Compound	Space group	Case	Method	Remark	Result	observed
CuF3	C2/m	-2.4% biaxial strain in the (001) plane, other dimensions held	mTASK	-	calculated band gap 2.17 eV	-
AlIn2Ga2As5	No. 8	-	r²SCAN	-	average nearest-neighbor distance around Al (CN = 4) 2.471 angstrom; average nearest-neighbor distance around In (CN = 4) 2.625 angstrom	-
AgMg2GaSe4	No. 121	-	PBEsol	-	volume 25.2 Å3/atom	-
MnIr5	No. 10	-	rev-vdW-DF2	-	density of states within about 0.4 eV of the Fermi energy 0.953 states/eV per atom; spin polarization ratio near the Fermi energy 18.70 %; maximum spin magnetic moment on a single atom 2.471 Bohr magnetons	-
Ac4N2Se3	No. 12	-	PBEsol	-	calculated band gap 1.00 eV	-
Mg6SSe2Te3	No. 6	-	PBEsol	-	volume 28.8 Å3/atom	-
alpha-Ti	P63/mmc	+3% shear strain between [11-20] and [1-100]	LDA	-	minimum optical phonon frequency ω_min at the Γ point (imaginary modes negative) 109.4 1/cm	-
ScSeF	No. 12	biaxially strained by +1.5% in the (001) plane	r2SCAN+D3(BJ)	-	minimum optical phonon frequency ω_min at the Γ point (imaginary modes negative) 88.26 1/cm	-
La2PSb	P4/mmm	on the lattice of La2AsSb	LDA	-	minimum optical phonon frequency ω_min at the Γ point (imaginary modes negative) 66.01 1/cm	-
TaNb3C2P2	No. 156	-	mBEEF	-	ΔE_f -0.79 eV atom⁻¹	-
MgSc3Ir2	No. 123	-	PET-MAD-S 1.6 (machine-learned potential)	-	G_VRH 31.82 GPa; Young's modulus (Voigt–Reuss–Hill average) 83.29 GPa; elastic constant C11 135.4 GPa; elastic constant C12 56.22 GPa; elastic constant C13 65.92 GPa; elastic constant C33 65.98 GPa	-
NaAuBaTeSe	No. 3	-	r²SCAN	-	ΔE_f -1.30 eV atom⁻¹	-
RbMgTeI	No. 156	-	HSE06	-	calculated minimum direct band gap 3.275 eV; hole effective mass (harmonic mean over directions) 0.504 m0	-
SrPbTeO6	No. 149	under +1.5% shear between [0001] and [11-20]	r2SCAN0	-	calculated band gap 4.39 eV	-
Au6LiAgZn4	I4/mmm	-	PET-OMAD-S (machine-learned potential)	doubtful: it relaxed to a cell whose proportions differ from the given one's by over 8%	bulk modulus B 120 GPa	-
zinc-blende SiGe	No. 216	-	SOGGA11	-	volume 21.2 Å3/atom	-
Ra2YSbO6	No. 225	-	BEEF-vdW	-	ΔE_f -2.72 eV atom⁻¹	-
Cu4TiTe4	No. 121	-	r²SCAN	-	calculated band gap 1.07 eV	-
InGaAl2P4	No. 111	uniaxial strain ∥ [001]: +2.4%, transverse dimensions constant	DD-r2SCANH	-	calculated band gap 2.25 eV	-
CaSe (calcium selenide)	No. 194	-	AFQMC	-	atomization energy per atom 4.323 eV atom⁻¹	CaSe (Fm-3m): cohesive energy = 191 kcal/mol (298 K)
Nb5MoC3N3	P3m1	-	TPSS	-	ΔE_f -0.82 eV atom⁻¹	-
Ta2Si (ditantalum silicide)	No. 140	biaxially strained by +2.4% in the (110) plane	HSE06	-	density of states within about 0.2 eV of the Fermi energy 0.406 states/eV per atom; ΔE vs. the undeformed cell 23.10 meV per atom; direction-averaged in-plane stress σ_ip (positive for tension) 9.309 GPa	-
CoPdAu2In	No. 156	-	PET-OMat-S (machine-learned potential)	not the ground state; without LO-TO splitting	highest phonon wavenumber at q = 0 (without LO–TO splitting) 200 1/cm	-
rhombohedral bismuth ferrite	No. 161	uniaxial [0001] strain of -0.5%	PBEsol+U	-	magnetic moment 0.00 Bohr magnetons per atom	BiFeO3 (perovskite): saturation moment per atom = 0.01 μB (in a saturating field, 5 K, weak ferromagnetism of canted antiferromagnet, epitaxial film, SQUID magnetometry)